DFT results

formula; space group; method; lowest optical phonon at the zone centre (negative if imaginary) [cm⁻¹]
Ga2PdPt3Lu2; P3m1, #156; MACE-MPA-0 (machine-learned potential); 52.37